Simulation summary

Ga₂STe₂ (space group No. 44), (100) surface, 8.2 Å film; HSE06 hybrid DFT; EA: 3.68 eV
KTlO₂ (space group No. 166), (112̄0) surface, 8.6 Å film; LAK; EA: 3.07 eV
BaCaSb (space group No. 129), neutral Sb monovacancy (V_Sb), 24-atom cell; rMS-RPBEl; N(E) within ~0.4 eV of EF: 1.150 states/eV per atom
YPdGe2 (space group Cmcm), (001) surface, 8.5 Å film; HSE06 hybrid DFT; calculated VBM–CBM gap: 0.00 eV
HfAu₅ (space group No. 65), (010) surface, 12.0 Å film; r2SCAN meta-GGA; mean nearest-neighbour (NN) spacing: 2.829 Å; vertical distance between the film's topmost and bottommost nuclei: 10.11 Å; minimum distance between any two atoms: 2.805 Å
TiGeO4 (space group P21212), neutral Ti-on-Ge antisite, 24-atom cell, from the pure elements; MACE-MPA-0 (machine-learned potential); formation energy: -4.31 eV
ullmannite-type IrBiSe, (001) surface, 9.4 Å film; HSE12s+SOC; E_vac − E_VBM: 4.75 eV
Sc₄FeTe (space group No. 15), (010) surface, 12.1 Å film; r2SCAN meta-GGA; surface energy σ: 0.71 J/m^2
Rb₂SnBr₅Cl (space group No. 107); evGW0@r2SCAN; calculated VBM–CBM gap: 4.01 eV
wolframite indium niobate, Mo at the In position (Mo_In), 1 in 4; HSE06 hybrid DFT (remark: doubtful); calculated largest energy gap near the Fermi level: 2.193 eV
CdHg₃ZnTe₅ (space group No. 160), Se at the Te position (Se_Te) (site 4 of 5), 1 in 20; HSE06 hybrid DFT; calculated largest energy gap near the Fermi level: 0.358 eV; calculated gap between the highest occupied and lowest unoccupied levels: 0.358 eV
AuCu3-type UIr₃, (111) surface, 6.9 Å film; LDA+SOC; N(E) within ~0.2 eV of EF: 1.265 states/eV per atom
BaZnGe (space group P63/mmc), (11-20) surface, 8.8 Å film; PET-OMAD-S (machine-learned potential); surface energy σ: 0.74 J/m^2
Ag₂SnGeBr₆ (space group No. 146), I at the Br position (I_Br) (site 1 of 2), 1 in 18; SG4; energy of substitution: 0.25 eV
MgSc5Ni4 (space group P4/mmm), (110) surface, 8.9 Å film; r2SCAN+rVV10; surface energy σ: 1.49 J/m^2
ordered InP₀.₂As₀.₈ (space group No. 139); HSE06 hybrid DFT; N(E) within ~0.2 eV of EF: 0.453 states/eV per atom
Sn₂CdPb₂SeTe₄ (space group No. 38); DFT (PBEsol); formation energy: -0.33 eV/atom
AgCd₂GaS₄ (space group No. 121); DFT (PBEsol); elastic Debye temperature θD: 238.2 K
ordered GeSe₀.₂₅Te₀.₇₅ (space group No. 8), neutral Te monovacancy (V_Te) (site 2 of 2), 24-atom cell; HSE06 hybrid DFT; calculated largest energy gap near the Fermi level: 0.589 eV; calculated gap between the highest occupied and lowest unoccupied levels: 0.589 eV
Na₄GaI₅ (space group No. 12), (100) surface, 19.7 Å film; HSE06 hybrid DFT; mean nearest-neighbour (NN) spacing: 3.116 Å; vertical distance between the film's topmost and bottommost nuclei: 18.60 Å; minimum distance between any two atoms: 2.928 Å
MgPb₃S₄ (space group No. 12); HSE06 hybrid DFT; calculated largest energy gap near the Fermi level: 0.578 eV; calculated gap between the highest occupied and lowest unoccupied levels: 0.578 eV
Sc3Ru3BP2 (space group P-62m); OFR2; N(E) within ~0.4 eV of EF: 0.251 states/eV per atom
Zr₂TaC₂N (space group No. 156); r2SCAN meta-GGA; N(E) within ~0.2 eV of EF: 0.277 states/eV per atom
K2AuAsS4 (space group P21/m), neutral S-on-Au antisite, 32-atom cell, from the pure elements; r2SCAN meta-GGA; formation energy: 1.12 eV
RhPtNiAl₃ (space group No. 99), (110) surface, 4.1 Å film; r2SCAN meta-GGA; N(E) within ~0.2 eV of EF: 0.612 states/eV per atom
Sr₂H₃NO₆ (space group No. 189), P at the N position (P_N), 25% P; HSE06 hybrid DFT; unit cell dimension a: 6.685 Å; cell length c: 3.576 Å; avg. dopant–NN distance (3 neighbors): 1.469 Å; relative change in mean atomic volume: 1.740 %
RbGeO₆I (space group No. 149), (112̄0) surface, 5.1 Å film; HSE06 hybrid DFT; surface energy σ: 0.69 J/m^2
Ba₂WO₅ (space group No. 62), Sb at the W position (Sb_W), 1 in 4; r2SCAN meta-GGA; total magnetic moment per cell: 1 μB; largest local magnetic moment (spin contribution): 0.243 μB
Sr₄CuAg₃Zn₂ (space group No. 8); DFT-LDA; calculated VBM–CBM gap: 0.00 eV
RbNa₂TaSe₄ (space group No. 121), Br at the Se position (Br_Se), 1 in 16; HSE06 hybrid DFT (remark: doubtful); total magnetic moment per cell: 1 μB
Mn₂GeI₆, sheet; r2SCAN meta-GGA; largest local magnetic moment (spin contribution): 4.645 μB
CdCl2-type cobalt chloride, sheet, 2 layers; rev-vdW-DF2; largest local magnetic moment (spin contribution): 2.482 μB